We ran DFT-HSE06 on a (100) film of Hf3Al2 (about 11 Å thick, with Ga for the outermost Al) and found that its calculated band gap is 0.0 eV.
We ran WC on the (100) surface of V4Pd in Fmmm (6.1 Å film) and found that its calculated band gap is 0.0 eV.
When the (100) surface of FePt2Ni8 in C2/m (12.3 Å film) is calculated with DFT-HSE06, the calculated band gap is 0.0 eV.
When the (110) face of In2 Mg1 Ru1 in Cmcm, orthorhombic (d_slab = 9.7 Å) is calculated with DFT-PBEsol, the calculated band gap is 0.0 eV.
We ran DFT-HSE06 on the (010) face of Au4 Cu2 Zn3 in C2/m, monoclinic (d_slab = 7.6 Å) and found that its calculated band gap is 0.0 eV.
When the (110) face of Mo1 Rh2 Ti3 in P4/mmm, tetragonal (d_slab = 6.6 Å) is calculated with DFT-r2SCAN, the calculated band gap is 0.0 eV.
When Co1 Cr2 Rh4 V1 in I4/mmm, tetragonal is calculated with PBEsol+DMFT, the calculated band gap is 0.0 eV.
We ran DFT-HSE06 on the (110) surface of Lu5Ir2 in C2/c (11.6 Å film) and found that its calculated band gap is 0.0 eV.